the reaction Ru(CH3)Cp(CO)2* + H* → RuCp(CO)2* + CH4* on Ru(0001) precovered with 10.1 H per nm², 1.59 nm² cell by harmonic transition-state theory on r2SCAN+rVV10//rev-vdW-DF2 (remark: the same calculation in rev-vdW-DF2 missed its lab check on clean surfaces' barriers; the search may have missed a lower arrangement of the layer; may be too fast, as any rise to the separated fragments isn't counted) → log10 of the forward rate constant in s⁻¹ (200 °C, per site at unit coverages) 0.9, log10 of the forward rate constant in s⁻¹ (300 °C, per site at unit coverages) 3.2, log10 of the forward rate constant in s⁻¹ (400 °C, per site at unit coverages) 4.9